Calculated properties

When rhombohedral Zn₂In₂Ga₁₅ [R3̄m, no. 166] is calculated with r2SCAN meta-GGA, the Ga 4s orbital occupancy per atom is 1.2, the band center ε_4s − EF of occupied Ga states is -5.82 eV, the Ga 4p orbital occupancy per atom is 2.0 and the band center ε_4p − EF of occupied Ga states is -3.95 eV.
When MgCoP2O7 [C2] is calculated with r2SCAN+U, the ΔE to next VB (same spin) is 0.17 eV.